SrAuGe (P6_3/mmc) by DFT (r2SCAN) → wavelength of the reflectance dip 580 nm, reflectivity at the dip wavelength 50 %